Within AM05, FeSi2 (Fm-3m) (remark: without LO-TO splitting) is found to have an ω_max(Γ) of 333 cm^-1.

Within PBEsol, La2Y2O (No. 123) (remark: doubtful: the cell and its end members may not have kept one structure) is found to have a mixing energy relative to La4O and Y4O in the Pm-3m structure of -31.91 meV per atom.